Simulation summary

We ran PBE0 on ordered SnSe1.25S0.75 (No. 1) (remark: doubtful: it includes the strain energy of another functional's geometry) and found that its energy of mixing ΔE_mix (reference states: SnS2 and SnSe2, both in space group I-42d) is 1.494 meV per atom.